Computed values

Task: estimate the RPBE result for a substitutional aluminum impurity at the silicon site in Hf1 Pt1 Si1 in Pnma (1 in 8) (remark: doubtful: it includes the strain energy of another functional's geometry).
Answer: substitution energy 0.54 eV

Task: estimate the HSE06@PBE result for the (0001) surface of hexagonal La₂O₃ in P-3m1 (6.0 Å film).
Answer: electron affinity 1.25 eV
In experiments on La2O3 (P-3m1), the electron affinity is 1.9 eV.